Simulation summary

| formula | space group | system | theory | remark | ¹⁰¹Ru Fermi-contact hyperfine parameter [MHz] | ¹⁰¹Ru anisotropic hyperfine constant b (A∥ = a + 2b) [MHz] |
|---|---|---|---|---|---|---|
| 4H-SiC | - | Ru_{i}, 4H polytype, charge +1, spin 1/2, about Cs symmetry, nucleus: Ru with 6 Si at 2.14 to 2.63 Å and 6 C at 2.19 to 2.35 Å, part of the defect and with the most spin | HSE06 hybrid DFT | transition-metal guests' couplings missed their lab check; the orbital term is left out, and may be large | 55.2 | -26.2 |
| sapphire (Al2O3) | - | Ru_{i}, charge +1, spin 1/2, about Ci symmetry, nucleus: Ru with 6 O at 2.08 to 2.23 Å and 2 Al at 2.23 to 2.24 Å, part of the defect and with the most spin | r2SCAN on HSE06 geometries | transition-metal guests' couplings missed their lab check; the orbital term is left out, and may be large | 57.1 | -31.8 |
| rutile TiO2 | P42/mnm | Ru on Ti's site, charge +1, spin 3/2, about D2h symmetry, nucleus: Ru with 6 O at 1.92 to 1.96 Å, part of the defect and with the most spin | HSE06 hybrid DFT | transition-metal guests' couplings missed their lab check; the orbital term is left out, and may be large | 68.9 | 1.03 |